DFT results

When Cu2ScInS3Te in P1, triclinic is calculated with r2SCAN+SOC (remark: doubtful: the cell and its end members may not have kept one structure), the energy of mixing from Cu2In2S3Te and Cu2Sc2S3Te in the C2 structure is 33.46 meV/atom.